With GFN1-xTB (tight binding), we obtain for 3R-MoS2 [R3m] (at 4 GPa) (remark: doubtful: it relaxed to a cell whose proportions differ from the given one's by over 8%) a frequency of the lowest Γ-point optical mode (negative values denote imaginary frequencies) of 250.0 1/cm. With PET-OMAD-S (machine-learned potential), we obtain for Cd5OTe4 [I-4m2] a frequency of the lowest Γ-point optical mode (negative values denote imaginary frequencies) of 18.15 1/cm, a lattice thermal conductivity at room temperature, averaged over x, y and z of 0.935 W m⁻¹ K⁻¹, a κph(300 K) perpendicular to the c axis of 1.156 W m⁻¹ K⁻¹ and a lattice thermal conductivity (κxx + κyy + κzz)/3 at room temperature with one isotope per element of 0.939 W m⁻¹ K⁻¹. With HISS, we obtain for In3Rh2 [P-3m1] a frequency of the lowest Γ-point optical mode (negative values denote imaginary frequencies) of 109.5 1/cm. With SevenNet-l3i5 (machine-learned potential), we obtain for InLuZn [P-62m] (on the lattice of MgLuZn) a frequency of the lowest Γ-point optical mode (negative values denote imaginary frequencies) of 55.45 1/cm. Calculations on GaAl2P2Sb [I-4m2] with PBEsol yield a frequency of the lowest Γ-point optical mode (negative values denote imaginary frequencies) of 70.72 1/cm. With PBEsol, we obtain for CGe3O8 [C2] a frequency of the lowest Γ-point optical mode (negative values denote imaginary frequencies) of 52.66 1/cm, a one-third of the trace of the high-frequency dielectric tensor of 2.681 and a direction-averaged n(0) of 1.637. Calculations on Mo2O8Zr [P-3m1] with rVV10 yield a frequency of the lowest Γ-point optical mode (negative values denote imaginary frequencies) of 19.88 1/cm. With r2SCAN, we obtain for Ge3MoSiTi [C2] (-0.75% biaxial strain in the (010) plane) a frequency of the lowest Γ-point optical mode (negative values denote imaginary frequencies) of 126.1 1/cm. With vdW-DF-C09, we obtain for CCa2I2N2 [C2/m] a frequency of the lowest Γ-point optical mode (negative values denote imaginary frequencies) of 54.32 1/cm. With HISS, we obtain for BaBi2LaNi2 [P-3m1] a frequency of the lowest Γ-point optical mode (negative values denote imaginary frequencies) of 56.04 1/cm. Calculations on Ga3PtSc2 [P3m1] with PET-MAD-S 1.6 (machine-learned potential) yield a frequency of the lowest Γ-point optical mode (negative values denote imaginary frequencies) of 99.51 1/cm. Calculations on Al3As2B2P3 [R3m] (+1.5% biaxial strain in the (0001) plane, other dimensions held) with r2SCAN yield a frequency of the lowest Γ-point optical mode (negative values denote imaginary frequencies) of 71.59 1/cm. With GFN1-xTB (tight binding), we obtain for Be3ZnSeTe3 [Pm] (-2% biaxial strain in the (100) plane) a frequency of the lowest Γ-point optical mode (negative values denote imaginary frequencies) of 61.02 1/cm. With HSE06, we obtain for IrNiIn4 [P4/mmm] (on the lattice of IrNiSn4) a frequency of the lowest Γ-point optical mode (negative values denote imaginary frequencies) of 83.61 1/cm. Calculations on ordered ZnGa0.5Al1.5O4 [R-3m] (+1.2% biaxial strain in the (0001) plane) with r2SCAN yield a frequency of the lowest Γ-point optical mode (negative values denote imaginary frequencies) of 183.0 1/cm, a lattice thermal conductivity at room temperature, averaged over x, y and z of 22.78 W m⁻¹ K⁻¹, a κph(300 K) perpendicular to the c axis of 22.05 W m⁻¹ K⁻¹, a c-axis lattice thermal conductivity at room temperature of 24.24 W m⁻¹ K⁻¹ and a lattice thermal conductivity (κxx + κyy + κzz)/3 at room temperature with one isotope per element of 23.29 W m⁻¹ K⁻¹. With PET-OMAD-S (machine-learned potential), we obtain for NNbO2Sr [P4mm] a frequency of the lowest Γ-point optical mode (negative values denote imaginary frequencies) of 131.4 1/cm. With r2SCAN, we obtain for ordered HgS0.25Se0.75 [P3m1] a frequency of the lowest Γ-point optical mode (negative values denote imaginary frequencies) of 18.03 1/cm. Calculations on CGaOY [R-3m] (on the lattice of ScGaCO) with r2SCAN yield a frequency of the lowest Γ-point optical mode (negative values denote imaginary frequencies) of 83.50 1/cm. Calculations on Pd2Ta [Immm] (+3.6% biaxial strain in the (001) plane) with HSE06 yield a frequency of the lowest Γ-point optical mode (negative values denote imaginary frequencies) of 103.4 1/cm. With PET-OMAD-S (machine-learned potential), we obtain for ordered HgS0.4Se0.6 [R3m] a frequency of the lowest Γ-point optical mode (negative values denote imaginary frequencies) of 16.27 1/cm. Calculations on L21 AlNbRu2 (+0.8% uniaxial strain along [001]) with SevenNet-0 (machine-learned potential) yield a frequency of the lowest Γ-point optical mode (negative values denote imaginary frequencies) of 26.32 1/cm. Calculations on C6N6O3 [P63/m] (at 4 GPa) with MACE-MPA-0+D3(BJ) (machine-learned potential) yield a frequency of the lowest Γ-point optical mode (negative values denote imaginary frequencies) of 78.10 1/cm. Calculations on Pb5Se3SnTe3 [P3m1] with PBEsol yield a frequency of the lowest Γ-point optical mode (negative values denote imaginary frequencies) of 24.24 1/cm. With PBEsol, we obtain for NiRh2Sb [I4/mmm] a frequency of the lowest Γ-point optical mode (negative values denote imaginary frequencies) of 114.0 1/cm.